Formula & Space group & Functional & Result & experiment \\
\hline
hexagonal EuGe$_3$ & P6$_3$/mmc & r2SCAN meta-GGA & density 7.06 g/cm³; energy above competing phases 98 meV/atom; cohesive energy 3.81 eV/atom; states at Fermi level 0.44 per eV per atom & - \\
triclinic Na$_2$Cu$_5$Si$_4$O$_{14}$ & P$\bar{1}$ & r2SCAN+U & density 3.94 g/cm³; energy above competing phases 13 meV/atom & - \\
orthorhombic LiAu$_2$Bi & Cmcm & r2SCAN+rVV10 & density 12.88 g/cm³; energy above competing phases 53 meV/atom; cohesive energy 3.17 eV/atom; states at Fermi level 0.33 per eV per atom & - \\
rhombohedral V$_2$Mo$_2$O$_{11}$ & R$\bar{3}$m & r2SCAN+U & density 3.70 g/cm³; energy above competing phases 106 meV/atom & - \\
cubic Ca$_3$Sn & Pm$\bar{3}$m & r2SCAN meta-GGA & density 3.18 g/cm³; energy above competing phases 53 meV/atom; cohesive energy 2.90 eV/atom; states at Fermi level 0.09 per eV per atom & - \\
Ti3Pd2 & I4/mmm & r2SCAN meta-GGA & density 7.50 g/cm³; energy above competing phases 15 meV/atom; cohesive energy 4.93 eV/atom; states at Fermi level 0.75 per eV per atom & - \\
orthorhombic MoO$_2$ & Pnma & r2SCAN+U & density 5.95 g/cm³; energy above competing phases 83 meV/atom; states at Fermi level 0.06 per eV per atom & MoO2 (monoclinic, P21/c): density 6.34 g/cm³ \\
cubic V$_3$Ni & Pm$\bar{3}$n & r2SCAN+rVV10 & density 7.09 g/cm³; energy above competing phases -40 meV/atom; cohesive energy 5.10 eV/atom; states at Fermi level 0.98 per eV per atom & - \\